crystal  case  functional  remark  result
amorphous InGaZnO4  O atom (bonded to 3 In and 1 Ga; to 2 In and 1 Ga without the defect; 3.96 Å from the defect) at an O vacancy (charge 0; the missing O was bonded to 1 Ga and 2 Zn; nearest metals Ga at 1.5 Å, Zn at 1.5 Å, Zn at 2.2 Å, Ga at 3.2 Å and Ga at 3.6 Å)  HSE06 on r2SCAN geometries  such values missed their lab check; a learned potential made the glass  ¹⁷O C_Q 3.14 MHz
amorphous In-Zn oxide (In:Zn = 1:1)  O atom (bonded to 4 Zn at 1.93 to 2.04 Å), defect-free, quenched sample 3  HSE06 on r2SCAN geometries  such values missed their lab check; a learned potential made the glass  ¹⁷O C_Q 2.47 MHz
amorphous In-Ga-Zn-O (In:Ga:Zn = 1:1:2)  O atom (bonded to 2 In and 2 Ga at 1.87 to 2.50 Å), defect-free, quenched sample 1  LAK on r2SCAN geometries  such values missed their lab check; a learned potential made the glass  ¹⁷O C_Q 3.86 MHz
amorphous In-Ga-Zn-O (In:Ga:Zn = 3:1:2)  O atom (bonded to 2 In, 1 Ga and 1 Zn; 3.61 Å from the defect) at interstitial H (charge -1; as H on metal; nearest metals In at 1.7 Å, Ga at 1.9 Å, Zn at 2.9 Å, Ga at 3.0 Å and Ga at 3.2 Å)  LAK on r2SCAN geometries  such values missed their lab check; a learned potential made the glass; usually not the lowest form at this charge  ¹⁷O C_Q 2.95 MHz
amorphous In-Ga-Zn-O (In:Ga:Zn = 5:1:3)  O atom (bonded to 4 In; to 3 In and 1 Zn without the defect; 3.95 Å from the defect) at interstitial H (charge +1; as a hydroxyl; nearest metals Zn at 2.4 Å, In at 2.7 Å, In at 2.9 Å, In at 2.9 Å and In at 2.9 Å)  r2SCAN  such values missed their lab check; a learned potential made the glass; includes a lasting rearrangement of the glass  ¹⁷O C_Q 2.30 MHz; η_Q 0.48
amorphous In-Ga-Zn-O (In:Ga:Zn = 2:1:3)  O atom (bonded to 3 Zn at 1.93 Å), defect-free, quenched sample 2  r2SCAN  such values missed their lab check; a learned potential made the glass  ¹⁷O C_Q -1.90 MHz; η_Q 0.61
a-In-Zn-O (cation ratio In:Zn = 5:1)  O atom (bonded to 4 In at 2.10 to 2.26 Å), defect-free, quenched sample 1  r2SCAN with semicore states  such values missed their lab check; a learned potential made the glass  ¹⁷O C_Q -2.60 MHz
amorphous In-Ga-Zn-O (In:Ga:Zn = 2:2:1)  O atom (bonded to 2 In and 1 Ga at 1.84 to 2.13 Å), defect-free, quenched sample 7  r2SCAN  such values missed their lab check; a learned potential made the glass  ¹⁷O C_Q 5.99 MHz; η_Q 0.33
amorphous In-Ga-Zn-O (In:Ga:Zn = 5:1:6)  O atom (bonded to 1 In and 3 Zn; 3.01 Å from the defect) at an O vacancy holding one H (charge -1; as H on metal; the missing O was bonded to 1 In, 1 Ga and 1 Zn; nearest metals Ga at 1.6 Å, In at 2.2 Å, Zn at 2.9 Å, In at 3.3 Å and In at 3.5 Å)  LAK on r2SCAN geometries  such values missed their lab check; a learned potential made the glass; it may ionize in a larger cell; metals trap two of the electrons, and in HSE06 such forms are almost never as stable as charge +1  ¹⁷O C_Q 1.47 MHz
a-In-Ga-O (cation ratio In:Ga = 2:1)  O atom (bonded to 3 Ga; 3.56 Å from the defect) at an O vacancy (charge 0; the missing O was bonded to 3 In and 1 Ga; nearest metals In at 1.7 Å, In at 2.0 Å, Ga at 2.2 Å, In at 2.7 Å and Ga at 3.3 Å)  r2SCAN  such values missed their lab check; a learned potential made the glass; includes a lasting rearrangement of the glass  ¹⁷O C_Q 5.65 MHz; η_Q 0.76
amorphous In-Ga-Zn-O (In:Ga:Zn = 2:1:2)  O atom (bonded to 2 In and 2 Zn; 3.27 Å from the defect) at an O vacancy holding two H (charge +2; as one H on metal and a hydroxyl; the missing O was bonded to 1 In, 1 Ga and 2 Zn; nearest metals Zn at 1.8 Å, Zn at 2.0 Å, Ga at 2.2 Å, In at 2.9 Å and Zn at 3.3 Å)  LAK on r2SCAN geometries  such values missed their lab check; a learned potential made the glass  ¹⁷O C_Q -2.51 MHz
a-Ga-Zn-O (cation ratio Ga:Zn = 1:5)  O atom (bonded to 2 Ga and 1 Zn; 3.36 Å from the defect) at an O vacancy (charge 0; the missing O was bonded to 1 Ga and 3 Zn; nearest metals Zn at 1.3 Å, Zn at 1.6 Å, Zn at 1.8 Å, Ga at 2.3 Å and Zn at 3.3 Å)  LAK on r2SCAN geometries  such values missed their lab check; a learned potential made the glass  ¹⁷O C_Q 3.84 MHz
amorphous In-Ga-Zn-O (In:Ga:Zn = 1:1:4)  O atom (bonded to 4 Zn; 3.87 Å from the defect) at interstitial H (charge -1; as H on metal; nearest metals Ga at 1.6 Å, Zn at 2.6 Å, Zn at 2.9 Å, Zn at 3.0 Å and Zn at 3.0 Å)  LAK on r2SCAN geometries  such values missed their lab check; a learned potential made the glass; usually not the lowest form at this charge  ¹⁷O C_Q 3.76 MHz
amorphous In-Ga-Zn-O (In:Ga:Zn = 2:1:1)  O atom (bonded to 1 Ga and 2 Zn at 1.76 to 1.93 Å), defect-free, quenched sample 7  r2SCAN  such values missed their lab check; a learned potential made the glass  ¹⁷O C_Q 4.70 MHz; η_Q 0.78
amorphous In-Ga-Zn-O (In:Ga:Zn = 10:1:1)  O atom (bonded to 4 In; 3.84 Å from the defect) at interstitial H (charge +1; as a hydroxyl; nearest metals In at 2.5 Å, In at 2.6 Å, In at 2.6 Å, In at 2.9 Å and In at 3.1 Å)  HSE06 on r2SCAN geometries  such values missed their lab check; a learned potential made the glass; the sign means little, as η is near 1  ¹⁷O C_Q 2.40 MHz
amorphous In-Ga-Zn-O (In:Ga:Zn = 1:3:6)  O atom (neighbours Ga at 1.82 Å (which has 4 O), Zn at 1.87 Å (4 O), Zn at 1.90 Å (4 O); 2.68 Å from the defect) at interstitial H (charge -1; as H on metal; nearest metals Zn at 1.6 Å, Zn at 1.6 Å, In at 2.7 Å, Zn at 3.1 Å and Zn at 3.2 Å)  r2SCAN  such values missed their lab check; a learned potential made the glass; usually not the lowest form at this charge; includes a lasting rearrangement of the glass  ¹⁷O C_Q 4.67 MHz; η_Q 0.30
In2O3 in the amorphous phase  O atom (bonded to 3 In; 3.39 Å from the defect) at an O vacancy (charge 0; the missing O was bonded to 3 In; nearest metals In at 1.7 Å, In at 2.0 Å, In at 2.6 Å, In at 3.8 Å and In at 3.8 Å)  r2SCAN  such values missed their lab check; a learned potential made the glass; it may ionize in a larger cell  ¹⁷O C_Q 3.07 MHz; η_Q 0.63